DFT results

compound	symmetry	system	functional	remark	result
fergusonite LaNbO4	C2/c	-1.2% biaxial strain in the (001) plane	PET-OMAD-S (machine-learned potential)	-	energy difference ΔE with respect to the unstrained lattice 1.740 meV atom⁻¹; avg. in-plane stress (+ = tension) -1.570 GPa
4H-ZnS	-	[11-20] axis strained uniaxially by +2%	Stillinger-Weber (force field)	-	energy difference ΔE with respect to the unstrained lattice 1.430 meV atom⁻¹; uniaxial stress σ (positive in tension) 1.241 GPa
MgCu2SiSe4	No. 31	[010] axis strained uniaxially by +2.4%	DFT (PBEsol)	-	energy difference ΔE with respect to the unstrained lattice 2.463 meV atom⁻¹; uniaxial stress σ (positive in tension) 1.538 GPa
CaCrMnP2	No. 119	+3% biaxial strain in (100), no Poisson relaxation	r2SCAN meta-GGA	doubtful	energy difference ΔE with respect to the unstrained lattice 15.05 meV atom⁻¹; avg. in-plane stress (+ = tension) 4.605 GPa
SiTe2	No. 122	[001] axis strained uniaxially by +1.6%	DFT (PBEsol)	-	energy difference ΔE with respect to the unstrained lattice 0.163 meV atom⁻¹; uniaxial stress σ (positive in tension) 0.091 GPa
Rh3Cu6InSn2	No. 12	strained +1.5% in shear between [010] and [100]	PET-OMat-S (machine-learned potential)	-	energy difference ΔE with respect to the unstrained lattice 0.551 meV atom⁻¹; shearing stress (τ) 0.805 GPa
SrZrSi2O7	No. 5	+2% biaxial strain parallel to (001)	DFT (PBEsol)	-	energy difference ΔE with respect to the unstrained lattice 6.305 meV atom⁻¹; avg. in-plane stress (+ = tension) 3.926 GPa
AlB3N4	No. 215	[111] axis strained uniaxially by +1.5%	r2SCAN meta-GGA	-	energy difference ΔE with respect to the unstrained lattice 3.133 meV atom⁻¹; uniaxial stress σ (positive in tension) 9.882 GPa
Ga2AlSb3	No. 119	[100] axis strained uniaxially by +3.6%	OFR2	-	energy difference ΔE with respect to the unstrained lattice 10.27 meV atom⁻¹; uniaxial stress σ (positive in tension) 2.823 GPa
PdNi2Ga	P4/mmm	-1.6% biaxial strain in the (110) plane	PET-OMat-S (machine-learned potential)	-	energy difference ΔE with respect to the unstrained lattice 5.719 meV atom⁻¹; avg. in-plane stress (+ = tension) -4.550 GPa
SrMg2H6	No. 162	-2.25% biaxial strain in (11-20), no Poisson relaxation	vdW-DF-C09	-	energy difference ΔE with respect to the unstrained lattice 3.915 meV atom⁻¹; avg. in-plane stress (+ = tension) -2.251 GPa
SiSSe	C2/m	-1.5% biaxial strain in the (001) plane	SevenNet-0+D3(BJ) (machine-learned potential)	-	energy difference ΔE with respect to the unstrained lattice 1.822 meV atom⁻¹; avg. in-plane stress (+ = tension) -0.800 GPa
Li2GeSe3	Imm2	+2% biaxial strain in the (001) plane, other dimensions held	PET-MAD-S 1.6+D3(BJ) (machine-learned potential)	-	energy difference ΔE with respect to the unstrained lattice 4.163 meV atom⁻¹; avg. in-plane stress (+ = tension) 1.386 GPa
GaBP2	No. 156	[1-100] axis strained uniaxially by -1%	DFT (PBEsol)	-	energy difference ΔE with respect to the unstrained lattice 1.018 meV atom⁻¹; uniaxial stress σ (positive in tension) -2.057 GPa
rhombohedral Sb2Te3	No. 166	[1-100] axis strained uniaxially by -1.6%	HSE06+D3(BJ)	-	energy difference ΔE with respect to the unstrained lattice 1.703 meV atom⁻¹; uniaxial stress σ (positive in tension) -1.096 GPa
Al2BP2As	No. 119	-2.4% biaxial strain in (001), no Poisson relaxation	PET-OMat-S (machine-learned potential)	-	energy difference ΔE with respect to the unstrained lattice 14.20 meV atom⁻¹; avg. in-plane stress (+ = tension) -5.446 GPa
Mg2Cd3S4Se	Imm2	+1.5% biaxial strain in the (001) plane	BLYP	-	energy difference ΔE with respect to the unstrained lattice 1.750 meV atom⁻¹; avg. in-plane stress (+ = tension) 0.740 GPa
Ge2N2O	No. 36	[010] axis strained uniaxially by +1%	DFT (PBEsol)	-	energy difference ΔE with respect to the unstrained lattice 0.597 meV atom⁻¹; uniaxial stress σ (positive in tension) 1.381 GPa
hexagonal La2O3	No. 164	[1-100] axis strained uniaxially by +1.5%	r2SCAN meta-GGA	-	energy difference ΔE with respect to the unstrained lattice 0.973 meV atom⁻¹; uniaxial stress σ (positive in tension) 1.251 GPa
InBPSb	No. 160	[0001] axis strained uniaxially by -1.5%	r2SCAN meta-GGA	-	energy difference ΔE with respect to the unstrained lattice 2.826 meV atom⁻¹; uniaxial stress σ (positive in tension) -2.701 GPa
Sn2ZrF8	No. 12	-2.4% biaxial strain parallel to (001)	rVV10	-	energy difference ΔE with respect to the unstrained lattice 3.558 meV atom⁻¹; avg. in-plane stress (+ = tension) -1.311 GPa
KLaS2	No. 166	[1-100] axis strained uniaxially by -3%	DFT (PBEsol)	-	energy difference ΔE with respect to the unstrained lattice 5.364 meV atom⁻¹; uniaxial stress σ (positive in tension) -1.982 GPa
SiGe	No. 51	+4.5% biaxial strain in (010), no Poisson relaxation	Tersoff (force field)	-	energy difference ΔE with respect to the unstrained lattice 51.78 meV atom⁻¹; avg. in-plane stress (+ = tension) 7.839 GPa
Cd4MgZnSe5Te	No. 8	-2% biaxial strain parallel to (001)	DFT (PBEsol)	-	energy difference ΔE with respect to the unstrained lattice 4.548 meV atom⁻¹; avg. in-plane stress (+ = tension) -1.330 GPa